Simulation summary

crystal	symmetry	functional	remark	ΔE$_{mix}$ vs. P$\bar{4}$2m NaSr$_{2}$LaTi$_{4}$O$_{12}$ and P$\bar{4}$2m NaPb$_{2}$LaTi$_{4}$O$_{12}$ [meV atom⁻¹]
NaSrPbLaTi4O12	P-42m	MACE-MPA-0 (machine-learned potential)	doubtful: the cell and its end members may not have kept one structure	-2.651